Computed values

Calculations on ordered Ga₁.₅Al₀.₅O₃ [Cm] (uniaxial strain ∥ [010]: -1%) with DFT (PBEsol) yield a longest Al bond length in the first coordination shell of 1.811 angstrom and a mean transverse normal strain of 0.287 %.